Computed values

1. Al2Au2Zr, slab cut parallel to the (100) plane, about 8 Å thick, with Ga for the outermost Al: DFT-r2SCAN (remark: doubtful: the cells may differ in a second way, such as a distortion that only some of them made, so their differences needn't come from the stated change) density of states within about 0.2 eV of the Fermi level 0.508 states/eV per atom